First-principles data

a-InGaZnO4 (cooling rate 3 K/ps), O atom (bonded to 3 In and 1 Ga; 2.53 Å from the defect) at an O vacancy holding one H (charge -1; as H on metal; the missing O was bonded to 2 In and 1 Zn; nearest metals In at 1.8 Å, In at 1.8 Å, Zn at 2.0 Å, Ga at 3.0 Å and Ga at 3.4 Å); LAK on r2SCAN geometries (remark: such values missed their lab check; a learned potential made the glass; metals trap two of the electrons, and in HSE06 such forms are almost never as stable as charge +1); C_Q(¹⁷O) -3.07 MHz